Calculated properties

HSE06+D3(BJ)//r2SCAN+rVV10 gives a 2-atom Bi cluster on the bare, p(2×2)-reconstructed Si(100) surface with buckled dimers (most favorable adsorption geometry found, cluster unreacted with the surface) (remark: the same calculation in r2SCAN+rVV10 missed its lab check) a binding energy per atom against isolated adatoms (positive if bound) of 0.75 eV, an energy to detach one atom as an isolated adatom of 1.50 eV and a binding energy per atom against free atoms (positive if bound) of 3.59 eV.

r2SCAN+rVV10 predicts that a 2-atom Co cluster on α-cristobalite SiO2(101) with 4.9 Cl per nm² (lowest form found, unreacted with the surface) (remark: this method missed its lab check; an atom lies within the surface; includes the cost of raising sunken adatoms to the surface; rests on an intact structure that is metastable against reacting with the surface; the flat form may be barely stable, or a saddle) has a binding energy per atom against isolated adatoms (positive if bound) of 0.66 eV and an energy to detach one atom as an isolated adatom of 1.32 eV.

HSE06+D3(BJ)//r2SCAN+rVV10 predicts that a 4-atom Sb cluster on β-Si3N4(10-10) with 4.5 NH2 and 4.5 NH per nm² (lowest form found, unreacted with the surface) (remark: the same calculation in r2SCAN+rVV10 missed its lab check) has a binding energy per atom against isolated adatoms (positive if bound) of 1.97 eV, a binding energy per atom against free atoms (positive if bound) of 2.56 eV and an energy to split into adsorbed clusters of 2 and 2 atoms of 2.45 eV.

rev-vdW-DF2 gives the Sb_4 cluster on the clean wurtzite ZnO(10-10) surface (most favorable adsorption geometry found, cluster unreacted with the surface) (remark: the same calculation in r2SCAN+rVV10 missed its lab check; the flat form isn't level) a binding energy per atom against isolated adatoms (positive if bound) of 0.96 eV, an energy to detach one atom as an isolated adatom of 1.34 eV, a binding energy per atom against free atoms (positive if bound) of 2.88 eV and an energy to split into adsorbed clusters of 2 and 2 atoms of 0.56 eV.